zircon-type YVO₄ / r2SCAN+U / magnetic moment per atom 0.0 μB per atom
CaLaN₄ [P4/mmm] / r2SCAN+rVV10 / magnetic moment per atom 0.0 μB per atom
ZnCo₁₅(CO₃)₁₆ [R3̄] / r2SCAN+U / magnetic moment per atom 0.0 μB per atom
SmPt₃Zn₂ [P6/mmm] / DFT-r2SCAN (remark: 4f moments left out) / magnetic moment per atom 0.0 μB per atom
Rb₂CO₃ [P2₁/c] / r2SCAN+rVV10 / magnetic moment per atom 0.0 μB per atom
AlB2-type ZrB₂ [P6/mmm] / DFT (LDA) / magnetic moment per atom 0.0 μB per atom
Sc₃CuAl₃Ge₂ [P6̄2m] / r2SCAN+rVV10 / magnetic moment per atom 0.0 μB per atom
Cs₈AgCu₁₆V₇Se₃₂ [P1] / r2SCAN+rVV10 (remark: the magnetic order is undecided) / magnetic moment per atom 0.0 μB per atom
MnSnI₄ [C2/m] / r2SCAN+U / magnetic moment per atom 0.0 μB per atom
Y₂Cl₃ [C2/m] / vdW-DF3-opt2 / magnetic moment per atom 0.0 μB per atom
BiCuOSe [P4/nmm] / r2SCAN+rVV10 / magnetic moment per atom 0.0 μB per atom
Ca2Au3As [Cmce] / DFT-r2SCAN / magnetic moment per atom 0.0 μB per atom
Ba₂HgO₂Cl₂ [C2/m] / optB86b-vdW / magnetic moment per atom 0.0 μB per atom
KAg₃Ga₂₀S₃₂ [I4̄2m] / DFT-HSE06 / magnetic moment per atom 0.0 μB per atom
Si₂BP [Pca2₁] / DFT-r2SCAN / magnetic moment per atom 0.0 μB per atom
Mg₂Zr₃TiC₂ [R3m] / DFT-r2SCAN / magnetic moment per atom 0.0 μB per atom